Calculations on Y₄RuPt₃ (110) [P4/mmm] (slab thickness = 7.3 Å) with r2SCAN yield an average nearest-neighbour interatomic distance of 2.907 angstrom, a vertical distance between the film's topmost and bottommost nuclei of 4.910 angstrom and a shortest interatomic distance of 2.770 angstrom. Calculations on Li₂TlMnBr₆ (100) [P-1] (slab thickness = 20.8 Å) with r2SCAN yield an average nearest-neighbour interatomic distance of 2.584 angstrom, a vertical distance between the film's topmost and bottommost nuclei of 19.98 angstrom and a shortest interatomic distance of 2.425 angstrom. Calculations on an atomically thin sheet of HfZrS₂Te₂ [Cm] (2-layer) with r2SCAN+D3(BJ) yield an average nearest-neighbour interatomic distance of 2.652 angstrom, a vertical distance between the top and bottom atoms of 10.15 angstrom and an average layer spacing d_avg of 6.488 angstrom. With r2SCAN, we obtain for SrZn₂Sn₂ (100) [P2₁/m] (slab thickness = 18.7 Å) an average nearest-neighbour interatomic distance of 2.836 angstrom, a vertical distance between the film's topmost and bottommost nuclei of 16.43 angstrom and a shortest interatomic distance of 2.609 angstrom. Calculations on RbTlS (110) [C2/m] (slab thickness = 4.2 Å) with PBEsol yield an average nearest-neighbour interatomic distance of 2.881 angstrom, a vertical distance between the film's topmost and bottommost nuclei of 3.649 angstrom and a shortest interatomic distance of 2.735 angstrom. With PBEsol, we obtain for a (110)-oriented film of Ir₂Co₂NiAl₅ (t_film ≈ 8 Å, surface ∥ parent {101}_tet, Pt replacing the outermost Al) an average nearest-neighbour interatomic distance of 2.439 angstrom, a vertical distance between the top and bottom atoms of 7.380 angstrom and a nearest-neighbour separation between a substitutional atom and the host film of 2.420 angstrom. Calculations on IrCo₅ (10-10) [P-62m] (slab thickness = 7.5 Å) with PBEsol yield an average nearest-neighbour interatomic distance of 2.399 angstrom, a vertical distance between the film's topmost and bottommost nuclei of 6.100 angstrom and a shortest interatomic distance of 2.337 angstrom. With r2SCAN, we obtain for NiSe (0001) [P6₃/m] (slab thickness = 7.5 Å) an average nearest-neighbour interatomic distance of 2.245 angstrom, a vertical distance between the film's topmost and bottommost nuclei of 5.755 angstrom and a shortest interatomic distance of 2.232 angstrom. With r2SCAN, we obtain for the (100) surface of RhCu2In [I-4m2] (3.9 Å film) an average nearest-neighbour interatomic distance of 2.552 angstrom, a vertical distance between the film's topmost and bottommost nuclei of 2.624 angstrom and a shortest interatomic distance of 2.496 angstrom. With r2SCAN, we obtain for TiNi₂Si₂ (100) [P4/nmm] (slab thickness = 7.1 Å) an average nearest-neighbour interatomic distance of 2.307 angstrom, a vertical distance between the film's topmost and bottommost nuclei of 5.642 angstrom and a shortest interatomic distance of 2.205 angstrom. With r2SCAN, we obtain for Ba₂PdGe (11-20) [R3m] (slab thickness = 4.5 Å) an average nearest-neighbour interatomic distance of 2.795 angstrom, a vertical distance between the film's topmost and bottommost nuclei of 2.534 angstrom and a shortest interatomic distance of 2.499 angstrom. Calculations on the (100) surface of CaPt2AlGe [P4/nmm] (6.1 Å film) with r2SCAN yield an average nearest-neighbour interatomic distance of 2.580 angstrom, a vertical distance between the film's topmost and bottommost nuclei of 4.764 angstrom and a shortest interatomic distance of 2.407 angstrom. Calculations on FeIr₂Rh (110) [Pmm2] (slab thickness = 8.7 Å) with PBEsol (remark: not the ground state) yield an average nearest-neighbour interatomic distance of 2.595 angstrom, a vertical distance between the film's topmost and bottommost nuclei of 6.466 angstrom and a shortest interatomic distance of 2.580 angstrom. Calculations on the (100) surface of Ca4Mg [I4/m] (9.6 Å film) with r2SCAN yield an average nearest-neighbour interatomic distance of 3.606 angstrom, a vertical distance between the film's topmost and bottommost nuclei of 9.172 angstrom and a shortest interatomic distance of 3.499 angstrom. Calculations on Ti₃Pt₅ (110) [P4/mmm] (slab thickness = 4.7 Å) with r2SCAN yield an average nearest-neighbour interatomic distance of 2.532 angstrom, a vertical distance between the film's topmost and bottommost nuclei of 2.287 angstrom and a shortest interatomic distance of 2.488 angstrom. Calculations on InSbTe₂ (10-10) [R-3m] (slab thickness = 3.8 Å) with PBEsol yield an average nearest-neighbour interatomic distance of 2.965 angstrom, a vertical distance between the film's topmost and bottommost nuclei of 4.144 angstrom and a shortest interatomic distance of 2.827 angstrom.